W<sub>2</sub>MoNb (P4/mmm); HSE06; calculated band-gap energy: 0.00 eV
Zn<sub>2</sub>Hg<sub>2</sub>MgS<sub>5</sub> (R3m); vdW-DF; calculated band-gap energy: 0.68 eV
CuPdSb<sub>2</sub> (P-3m1); AM05; formation energy from the elements: -0.25 eV/atom
BaCa4O5 (C2/m); r2SCAN (remark: doubtful); lattice thermal conductivity (κ<sub>xx</sub> + κ<sub>yy</sub> + κ<sub>zz</sub>)/3 at 300 K: 2.917 W/(m K); orientation-averaged phonon thermal conductivity at 300 K for isotopically pure material: 2.929 W/(m K)
Cu<sub>4</sub>Ca<sub>2</sub>Te<sub>3</sub>Se (Cm); r2SCAN; calculated band-gap energy: 1.03 eV
MoTa (Imma); optB88-vdW (remark: doubtful: it includes the strain energy of another functional's geometry); formation energy from the elements: -0.18 eV/atom
Cu<sub>2</sub>ScMg (Fm-3m), biaxially strained by -1% in the (111) plane; SevenNet-l3i5 (machine-learned potential); strain energy per atom: 1.415 meV atom⁻¹; direction-averaged in-plane stress σ<sub>ip</sub> (positive for tension): -1.421 GPa
W4Se3STe4 (Pm); r2SCAN+rVV10; average volume per atom: 22.9 Å³ per atom
CeRb<sub>2</sub>CsCl<sub>6</sub> (R3); PBE0; calculated band-gap energy: 5.69 eV
SiO<sub>2</sub> (P2<sub>1</sub>), P = 16 GPa; r2SCAN; calculated band-gap energy: 6.84 eV [measured: SiO2 (phase not stated) at ambient pressure: band gap = 9.0 eV (300 K)]
gamma-CuTi-type AgTi, strained +3.6% in shear between [100] and [001]; MACE-MPA-0 (machine-learned potential); lowest ω<sub>opt</sub>(Γ) (< 0 if imaginary): 81.42 cm-1
MgCdSTe (Pmm2); PBEsol+D3(BJ); calculated E<sub>g</sub> (direct): 1.004 eV